Simulation summary

Formula; Space group; Case; Method; Result
cubic molybdenum; Im-3m; H_i–H_i defect pair, supercell: 108 sites, separation: 2.20 Å, shared host neighbors: 2, Mo neighbors of each H: 4; r2SCAN meta-GGA; "change in the relaxation volume on pairing 0.0 Å³; largest displacement of a host atom 0.12 Å; Bader charge of H -0.52 e; shortest H-Mo distance 1.85 Å"
hexagonal ruthenium; P6_3/mmc; pair of substitutional titanium (replacing ruthenium) and interstitial oxygen atoms, 96-site supercell, pair distance 1.83 Å, no shared host neighbors, O coordinated to 3 Ru; r2SCAN meta-GGA; "change in the relaxation volume on pairing -1.0 Å³; largest displacement of a host atom 0.21 Å; Bader charge of Ti 1.50 e; shortest Ti-Ru distance 2.45 Å; displacement of Ti off the lattice site 0.37 Å; Bader charge of O -1.03 e"